[r2SCAN with HSE06 band edges] Ga3AlP4 (P-43m), Cu on Al's site, an ordered alloy (remark: this method missed its lab check): minimum stable charge q_min = -2 e
[HSE06] zinc-blende AlP (F-43m), Pt on Al's site (remark: a charge may not be stable): minimum stable charge q_min = -2 e
[r2SCAN with HSE06 band edges] Al₇BN₈ (Cm), Pt_{Al} center, an ordered alloy, on the 4b site with 4 N neighbours at a mean 1.90 Å: minimum stable charge q_min = -3 e
[HSE06] galena (PbS), Asᵢ center (remark: a lower state may be missing; a further charge may be stable; this method missed its lab check): minimum stable charge q_min = -1 e
[DD-RSH-CAM] ZrSiO₄ (I4₁/amd), Ge_{Zr} center (remark: a further charge may be stable): minimum stable charge q_min = -2 e
[r2SCAN with HSE06 band edges] sapphire (Al₂O₃), Tiᵢ center (remark: a lower state may be missing; a charge may not be stable): minimum stable charge q_min = -2 e
[r2SCAN with HSE06 band edges] Zn₃MgSe₄ (P4̄3m), Feᵢ center, an ordered alloy (remark: a lower state may be missing; a further charge may be stable): minimum stable charge q_min = 0.00 e
[HSE06] tetragonal TiPbO₃ (P4mm), Coᵢ center (remark: a lower state may be missing; a charge may not be stable; this method missed its lab check): minimum stable charge q_min = -1 e
[HSE06] Si₂CN₄ (Aea2), Crᵢ center (remark: a lower state may be missing; a charge may not be stable; a further charge may be stable; the carriers may be the host's own; this method missed its lab check): minimum stable charge q_min = -4 e
[r2SCAN with HSE06 band edges] inverse spinel SnZn₂O₄ (P4₁22), Cuᵢ center (remark: a lower state may be missing): minimum stable charge q_min = 0.00 e
[HSE06] yttrium aluminum garnet (Al₅Y₃O₁₂), Co_{Y} center (remark: this method missed its lab check): minimum stable charge q_min = -2 e
[r2SCAN with HSE06 band edges] Zn₄SeS₃ (P4̄3m), Ce_{Zn} center, an ordered alloy (remark: not checked against measurements): minimum stable charge q_min = 0.00 e